First-principles data

Formula, System, Method, Remark, Result
amorphous In-Ga-Zn oxide (In:Ga:Zn = 2:1:3), "O vacancy holding one H (charge 0; as H on metal; the missing O was bonded to 1 In and 3 Zn; nearest metals Zn at 1.9 Å, Zn at 2.2 Å, In at 2.2 Å, Zn at 2.4 Å and Zn at 3.2 Å)", DFT-HSE06, not checked against measurements; a learned potential made the glass; it may ionize in a larger cell, E(q) − [E(q+1) + E(q−1)]/2 (positive means charge state q is never stable) 1.59 eV
Be substituted at the W position in non-crystalline W2C, site average, DFT-r2SCAN, a learned potential made the glass, on-site magnetic moment of Be 0 μB; nearest-neighbour distance from Be 1.93 Å